the Ti(OH)3-NHTi(OH)3 + H2O2 reaction (aq, Ti–N cleavage, O–O retained, cluster model of oxidized Ti nitride surface) (microsolvated by 3 extra waters, 1 mol/L etchant, metal binds the entering ligand first) was studied in ωB97M-V/SMD//B3LYP-D4 (remark: this method missed its lab check; the metal has fewer neighbors than in many solids, so may react far more easily than its film; the metal may hold too few waters; ωB97M-V's barriers on metals are below measured ones; forms with a further bridge, which can be much lower, were left out), where its ΔG‡(25 °C, largest rise from reactants or any earlier minimum) equals 50.2 kJ mol⁻¹ and its log10 of the pseudo-first-order Eyring rate constant per bond in s⁻¹ at 25 °C and 1 mol/L etchant equals 4.0.

Within r2SCAN, an H atom (of a hydroxyl; nearest O at 0.980 and 2.24 Å; its O has In at 2.19 Å (which has 6 O), In at 2.23 Å (6 O), In at 2.40 Å (5 O)) at interstitial H (charge +1; as a hydroxyl; nearest metals In at 2.6 Å, In at 2.6 Å, In at 2.9 Å, In at 3.2 Å and Ga at 3.4 Å) in amorphous In-Ga oxide (In:Ga = 2:1) (remark: such values missed their lab check, which had only other elements; a learned potential made the glass) is found to have a ²H quadrupolar coupling constant (C_Q) of 0.259 MHz and an asymmetry parameter η of the electric field gradient tensor of 0.04.

A surface O atom (bonded to H and Si, and to Ga of the adsorbate; 0.1 Å below the adsorbate-free surface's top heavy atom) beside the adsorbed product of the step O-GaMe2* + H2O → O-GaMe(OH)* + CH4 (earlier: GaMe3 binds at O-H and loses Me as CH4) on silanol-terminated SiO2 (α-cristobalite, (101) face) with 4.9 single ≡Si–OH sites per nm² (coverage 0.61 × 10¹⁴ cm⁻²) was studied in r2SCAN on r2SCAN+rVV10 geometries (remark: the product may have lower forms), where its Q_Bader of O (ground state) equals -1.47 e and its q_Bader(O) with the core hole (hole charge included) equals -0.93 e.

the gas-phase ion-pair formation e⁻ + In(allyl)Me → InMe⁺ + allyl⁻ + e⁻ was studied in PBE0-D3(BJ)//ωB97X-D3(BJ) (remark: not checked against measurements), where its thermodynamic threshold energy at 0 K equals 7.43 eV.

Within B2GP-PLYP-D3(BJ)//ωB97X-D3(BJ), gaseous TaCl(NH2) (name: amidochlorotantalum) (remark: not checked against measurements; a ground state's spin is unsure; spin-contaminated) is found to have a vertical electron affinity EA_v of 0.73 eV.

Within r2SCAN ΔSCF on r2SCAN+rVV10 geometries, a C atom (in C5HF6O2; bonded to H and 2 C) of reacted hexafluoroacetylacetone (enol) (split into C5HF6O2 (on Zr) and H (on O)) on pristine (-111) facet of m-ZrO2 (coverage 0.75 × 10¹⁴ cm⁻²) (remark: not checked against measurements; other products may be lower) is found to have a C 1s core-level shift relative to C bonded to H and 2 C in gas-phase Hhfac of -1.48 eV, an initial-state part of the C 1s shift (relative to C bonded to H and 2 C in gaseous Hhfac) of -0.13 eV and a final-state (screening) part of the C 1s shift (relative to C bonded to H and 2 C in gaseous Hhfac) of -1.35 eV.

Within r2SCAN + T-matrix and Boltzmann transport, aluminum vacancies in sapphire (Al2O3) (direction-averaged, defect charge -3, carrier-phonon scattering not included) (remark: this method missed its lab check on dopants that give free carriers; the defect's scattering is probably a little low; the change in the bonds probably reaches beyond the atoms calculated; a lower structure may have been missed; this charge state may not be the stable one) is found to have a critical defect concentration for a 10% drop in κ_L at room temperature of 2.8e+19 cm^-3 and a critical defect concentration for a 50% drop in κ_L at room temperature of 4.7e+20 cm^-3.

Within scalar-relativistic ωB97M-V, an isolated pair of neutral Se and Y atoms (lowest electronic state found, relative to the separate atoms) (remark: not checked against measurements) is found to have an interaction energy at a separation of 2.2 Å of -3.982 eV.

Within HSE06, a Na-on-Ga substitution (Na_{Ga}) in wurtzite GaN (P6_3mc, hexagonal) (charge +1, spin 3/2, about C3v symmetry, nucleus: Ga with 4 N at 1.94 to 2.01 Å, 4.95 Å from the atom with the most spin) (remark: the isotropic part lacks core polarization) is found to have an A_iso(⁶⁹Ga) of -3.07 MHz and a Ga-69 dipolar hyperfine constant A_dip (A∥ = A_iso + 2A_dip) of 0.16 MHz.

rutile-type TiO2 with 1 In and 1 P substituted on the Ti sublattice per 8-formula-unit cell (most stable arrangement identified, unstressed, Cm (No. 8), ideal rutile frame with a ≤ b, mechanically clamped monodomain at 0 K) was studied in PBEsol (remark: the same calculation in r2SCAN+rVV10 missed its lab check; the cell is polar, so this may be a frozen ferroelectric's response; undoped rutile TiO2 comes out much too soft), where its orientationally averaged static dielectric constant equals 106, its a-axis static dielectric constant equals 122, its static dielectric constant along b equals 122 and its c-axis static dielectric constant equals 74.7.

the surface reaction SiH2I* → SiH2* + I* on the Ni-terminated δ-Ni2Si(100) surface (axes b < a < c) was studied in harmonic transition-state theory on rev-vdW-DF2 (remark: this method missed its lab check on barriers), where its log10 of the reverse rate constant in s⁻¹ at 300 °C, per site at unit coverages equals 7.2.

Within transition-state theory on PBE0-D3(BJ), the gas-phase reaction GaH2(iPr) → GaH + C3H8 (remark: not checked against measurements) is found to have a log10 k∞ (s⁻¹) at 200 °C of -10.4, a log10 k∞ (s⁻¹) at 300 °C of -6.3 and a log10 k∞ (s⁻¹) at 400 °C of -3.4.

gaseous Ir(EtCp)(C2H4)2 (name: (ethylcyclopentadienyl)bis(ethylene)iridium) was studied in ωB97M-V without VV10//ωB97X-D3(BJ), where its dipole moment equals 1.96 D.

Within HISS, N on O's site in amorphous In-Ga-Zn oxide (In:Ga:Zn = 2:1:3) (at an O site originally bonded to Zn at 1.89 Å, In at 2.05 Å, In at 2.12 Å) (remark: a learned potential made the glass; not checked against measurements, and a related check on crystals missed; a single hole may be bound too weakly; one site in one model) is found to have an effective electron correlation energy (U) of 0.88 eV.

Within r2SCAN, tin at the [1-10] tilt Σ3 (112) symmetric coincidence-site-lattice grain boundary in BCC Mo (substitutional at the most open Mo site, one solute per 0.73 nm²) (remark: this method missed its lab check) is found to have an E_seg vs. substitutional solute in bulk Mo (E_seg < 0: segregation favored) of -0.26 eV.

trigonal La2PBr2 (P-3m1, trigonal) (structure optimized with r2SCAN) was studied in PBEsol (remark: without dispersion, so weakly bound layers or chains may lie too far apart), where its a-axis ρ₀λ figure of merit in the constant-mean-free-path approximation equals 23.1 ×10⁻¹⁶ Ω m², its ρ₀λ product along c (constant mean free path approximation) equals 2090 ×10⁻¹⁶ Ω m² and its resistivity × mean free path (constant MFP, based on direction-averaged conductivity) equals 34.5 ×10⁻¹⁶ Ω m².

Within CCSD(T)//PBE0-D3(BJ), the gas-phase reaction SnH3(NEtMe) → SnH4 + MeN=CHMe (remark: not checked against measurements) is found to have an enthalpy change of the reaction at 298 K of 60.1 kJ mol⁻¹.

Within harmonic transition-state theory on RPBE//rev-vdW-DF2, the splitting of surface-bound AlH2(N(CH3)3) into surface-bound AlH2 and N(CH3)3 fragments on the Al-terminated (110) face of Al3Ti is found to have a log₁₀ of the forward rate constant k_f (s⁻¹) at 200 °C of 8.4, a log₁₀ of the forward rate constant k_f (s⁻¹) at 300 °C of 9.3, a log₁₀ of the forward rate constant k_f (s⁻¹) at 400 °C of 9.9 and a log10 of the reverse rate constant in s⁻¹ at 300 °C, per site at unit coverages of 9.6.

a vacuum-separated HfO2 (110) slab containing 6 cation planes and constructed from the tetragonal structure (space group P42/nmc) (Miller indices referred to a 3.6 × 3.6 × 5.2 Å cell, clean surface, symmetry-constrained) was studied in HSE06 on r2SCAN+rVV10 geometries (remark: not checked against measurements; keeps its phase only while its symmetry is held; the k-mesh can miss a band edge), where its VBM depth below the mean vacuum level of the two faces equals 8.23 eV, its χ (mean of both faces) equals 3.17 eV and its computed band-gap energy (counting any surface states) equals 5.0 eV.

one Ta atom on suspended single-layer 1H-WSe2 with a pair of neighbouring V_Se in the upper face was studied in HSE06+rVV10 on r2SCAN+rVV10 geometries (remark: the same calculation in r2SCAN+rVV10 missed its lab check), where its adsorption energy at the most stable site, relative to the isolated atom (positive = bound) equals 7.05 eV, its penetration transition-state energy vs. free atom equals -2.05 eV, its energy change from an adatom on the pristine sheet to the most stable site equals -5.19 eV and its transition-state energy for passing through the sheet, relative to an adatom on the pristine sheet equals -0.20 eV.

Within RPBE//rev-vdW-DF2, NO adsorbate on NiSi2(111), Si-terminated (remark: the same calculation in rev-vdW-DF2 missed its lab check; the surface itself rearranges) is found to have a ΔE_ads (negative for stable adsorption) of -0.96 eV and a ΔE_form with NH3, H2O and H2 gases as the energy reference of 3.14 eV.

(Ca, Si)-codoped w-GaN with Ca on 16.7% and Si on 16.7% of cation sites ((0001)-oriented film at -2% biaxial strain, single Ga32Ca8Si8N48 special quasirandom structure, monodomain) was studied in r2SCAN+rVV10 (remark: this method missed its lab check; functionals disagree widely), where its effective thin-film piezoelectric coefficient d33,f (substrate-clamped, along the surface normal) equals 1.19 pm/V.

An In atom (bonded to 5 O; to 6 O without the defect; 3.45 Å from the defect) at an O vacancy (charge 0; the missing O was bonded to 1 In, 1 Ga and 1 Zn; nearest metals Zn at 1.5 Å, Ga at 1.7 Å, In at 2.7 Å, Zn at 3.2 Å and Zn at 3.4 Å) in amorphous In-Ga-Zn oxide (In:Ga:Zn = 5:1:6) was studied in HSE06 on r2SCAN geometries (remark: such values missed their lab check, which had only other elements; a learned potential made the glass; it may ionize in a larger cell; the sign means little, as η is near 1), where its C_Q (e²qQ/h) of ¹¹⁵In equals 215 MHz.

Within LAK on r2SCAN geometries, a Ga atom (bonded to 4 O at 1.81 to 1.90 Å) in a-In–Ga–Zn–O with cation ratio In:Ga:Zn = 1:1:2 (pristine, quenched model 6) (remark: such values missed their lab check; a learned potential made the glass) is found to have a nuclear quadrupole coupling constant C_Q of ⁷¹Ga of -12.8 MHz.

Within r2SCAN+rVV10 on r2SCAN geometries, Ru_i in amorphous Ta3N5 (charge state +4, E_F at midgap, averaged over the lowest-energy site of each cell) (remark: not checked against measurements; a learned potential made the glass; the glass settled further in some cells) is found to have a formation energy with μ_Ru = E(bulk Ru) of 0.08 eV and a solution energy relative to a free Ru atom of -6.59 eV.

Within r2SCAN on r2SCAN+rVV10 geometries, a C atom (bonded to H and 2 C; one of 3 alike) of intact adsorbed pyridine on GaAs(110) (clean surface) (coverage 0.74 × 10¹⁴ cm⁻²) is found to have a Q_Bader of C (ground state) of 0.03 e and a CLS_max − CLS_min for C 1s over like atoms (initial state) of 0.28 eV.

Within harmonic transition-state theory on RPBE//rev-vdW-DF2, the bond scission of adsorbed CH3C(CH2)CH2 that gives CH3C(CH)CH2* and H* on tungsten (110) is found to have a log₁₀ of the forward rate constant k_f (s⁻¹) at 200 °C of 10.1, a log₁₀ of the forward rate constant k_f (s⁻¹) at 300 °C of 10.7, a log₁₀ of the forward rate constant k_f (s⁻¹) at 400 °C of 11.2 and a log10 of the reverse rate constant in s⁻¹ at 300 °C, per site at unit coverages of 5.6.

Within rev-vdW-DF2, the surface reaction Al(N(CH3)2)2(ads) + TaI5(ads) → Al(N(CH3)2)2I(ads) + TaI4(ads) on Al-terminated Al3Ta(110) is found to have a r(Ta···I) of the scissile bond in the transition structure of 3.78 Å, a d(Al–I) at the transition state for the incipient bond of 3.65 Å, an abs(ν_imag) at the TS, rigid slab of 29 cm⁻¹ and a zero-point energy correction to the forward activation energy of 0.01 eV.

Within ωB97M-V//ωB97X-D3(BJ), the gas-phase dissociative electron attachment e⁻ + InBr3(CO) → InBr2(CO) + Br⁻ (remark: not checked against measurements) is found to have a thermodynamic threshold energy at 0 K of 0.00 eV.

Within r2SCAN+rVV10, the reaction 1/2 N2(g) → N(surface) on clean Cu(100) surface after uptake of 15.8 N atoms/nm² (1.01 nm^2 surface supercell) (remark: this method missed its lab check; a rebuilt layer, which a real surface needn't reach) is found to have a coverage-averaged reaction energy, 0 → this coverage of 0.71 eV and a ΔE_r averaged over the coverage interval starting at 11.8 nm⁻² and ending at this coverage of 1.13 eV.

Within LAK on r2SCAN geometries, Si3Ge (space group P-4m2) in which Al replaces 1.04% of the Si atoms (3.8×10²⁰ cm⁻³) (ordered alloy, periodic array of neutral dopants, site beside 2 Si and 2 Ge, at the undoped r2SCAN lattice, site symmetry mm2, no spin-orbit coupling) (remark: not checked against measurements; another form is close in energy, and other methods may prefer it) is found to have an energy of the conduction valley at 0.33 of the way from Γ to Z relative to the band edge (undoped host) of 0.156 eV and a change on doping in the energy of the conduction valley at 0.33 of the way from Γ to Z relative to the band edge of 0.002 eV.

Ir(C2H4)* → Ir* + C2H4* on the Si-terminated IrSi(011) surface (b < a < c) was studied in RPBE//rev-vdW-DF2 (remark: this method puts whole depositions too far uphill), where its reaction energy with each species adsorbed separately equals 0.79 eV.